[LAK + Landauer transport] ruthenium on the Al sublattice at the Σ5 (210)[001] symmetric tilt grain boundary in L1₂-ordered Al3Sc, number of solute atoms per unit GB area = 2.68 nm⁻² (remark: the same calculation in r2SCAN missed its lab check on pure metals' clean boundaries; may not be converged): solute contribution to the specific grain boundary resistance = 1.08 fΩ m², specific resistance = 2.64 fΩ m², average electron reflection coefficient = 60.3 %, Landauer conductance per unit area = 0.2281 ×10¹⁵ S/m²
[LDA + Landauer transport] Co at the (11-21)[1-100] symmetric tilt grain boundary in hcp Ru, substituted for Ru, areal solute concentration 4.77 atoms/nm² (remark: the same calculation in r2SCAN missed its lab check on pure metals' clean boundaries; what a magnetic solute adds depends strongly on the functional; the functionals differ on the solute's moment; may not be converged; its magnetic state is unsure): solute contribution to the specific grain boundary resistance = 0.035 fΩ m², specific resistance = 0.430 fΩ m², average electron reflection coefficient = 40.3 %, Landauer conductance per unit area = 0.9379 ×10¹⁵ S/m²
[PBEsol + Landauer transport] Mn-decorated Σ19 (116)/[1-10] STGB in BCC Mo, substituted for Mo, areal solute concentration 1.63 atoms/nm² (remark: the same calculation in r2SCAN missed its lab check on pure metals' clean boundaries; what a magnetic solute adds depends strongly on the functional; the functionals differ on the solute's moment; may not be converged; its magnetic state is unsure): solute contribution to the specific grain boundary resistance = -0.061 fΩ m², specific resistance = 0.759 fΩ m², average electron reflection coefficient = 49.1 %, Landauer conductance per unit area = 0.6469 ×10¹⁵ S/m²
[LAK + Landauer transport] Mo-site Cu in the (112)[1-10] symmetric tilt GB of MoSi2 (C11b), number of solute atoms per unit GB area = 1.22 nm⁻² (remark: the same calculation in r2SCAN missed its lab check on pure metals' clean boundaries; the functionals differ widely on the added resistance; may not be converged; sensitive to the cell, as the crystal has few channels): solute contribution to the specific grain boundary resistance = -1.6 fΩ m², specific resistance = 14.8 fΩ m², average electron reflection coefficient = 63.3 %, Landauer conductance per unit area = 0.04271 ×10¹⁵ S/m²